crystal, system, functional, r‡(C–H) for the reacting atoms [angstrom], r‡(H–Ru) for the reacting atoms [angstrom], r‡(C–Ru) for the reacting atoms [angstrom]
bare Ru(0001), "reaction Ru(EtCp)2 → C14H17Ru* + H* (by C-H scission; Ru(EtCp)2 = bis(ethylcyclopentadienyl)ruthenium) at a full inhibitor layer of pinacolborane (bound by HBpin → BC6H12O2* + ½ H2; 2.5 per nm²), 1.57 nm² cell", r2SCAN+rVV10, 1.58, 1.65, 3.72